Computed values

r2SCAN+rVV10 gives Ca4AgN [Cmcm, No. 63] a calculated electronic band gap of a single layer of 0.00 eV.

r2SCAN+rVV10 with HSE06 band edges predicts that the Co_V defect in α-V2O5 [Pmmn, No. 59] (remark: further charges may be stable) has a charge-state transition level (0/1-) referenced to the VBM of 2.08 eV and a charge-state transition level (0/1-) under the CBM of 1.18 eV.

r2SCAN with HSE06 band edges predicts that the V_Li defect in RbLiHfS3 [Cmcm, No. 63] (remark: further charges may be stable) has a charge-state transition level (1+/1-) referenced to the VBM of 0.64 eV and a charge-state transition level (1+/1-) under the CBM of 1.87 eV.

HSE06 gives the Nd_Sr defect in antiperovskite Sr3SnO (remark: 4f levels left out) a charge-state transition level (1+/0) referenced to the VBM of 0.16 eV and a charge-state transition level (1+/0) under the CBM of 0.00 eV.

In experiments on As2Te3 (C2/m), the formation enthalpy is -37.656 kJ/mol (298.15 K). r2SCAN+rVV10 predicts that beta-As2Te3 [R-3m] has a formation energy from the elements of 0.01 eV/atom.

r2SCAN+rVV10 gives the GeNTe (023) surface [C2/m, No. 12] (a half-occupied layer of Te termination above Ge, Ge, 2 Te and Ge and, on the other side, N termination above N, N, a half-occupied layer of Te and N) an average surface energy of the two slab faces of 0.20 J/m² and a mean tensile surface stress τ (in-plane average) of -0.3 N/m.

r2SCAN+rVV10 gives PbTe [I4/mmm, No. 139] an exfoliation energy normalised by in-plane area of 15.0 meV/Å², a per-atom exfoliation energy of 80 meV/atom, an interlayer binding energy for an energetically more favourable stacking of 29.5 meV/Å² and a monolayer ionization potential of 4.67 eV.

r2SCAN with HSE06 band edges predicts that the H_i defect in natrotantite (Na2Ta4O11) has a charge-state transition level (1+/1-) referenced to the VBM of 4.11 eV and a charge-state transition level (1+/1-) under the CBM of 0.90 eV.

r2SCAN predicts that the Heusler HoPd2Sn (111) surface (Ho termination above Pd) has a work function Φ of 2.64 eV.

r2SCAN+rVV10 predicts that a random solid solution of Cu2ZnSi0.333Ge0.667Te4 [I-42m, No. 121] has a volume of 26.6 Å³/atom.

r2SCAN with HSE06 band edges predicts that the Fe_i defect in ZrO2 [Pca21, No. 29] (in the growth that favours it most) (remark: further charges may be stable) has a ΔHf (EF = E_VBM + Eg/2) of 2.90 eV.

r2SCAN gives the MnPd3Pt2 (131) surface [Cmmm, No. 65] (MnPd3Pt2 termination above MnPd3Pt2) a work function Φ of 5.09 eV.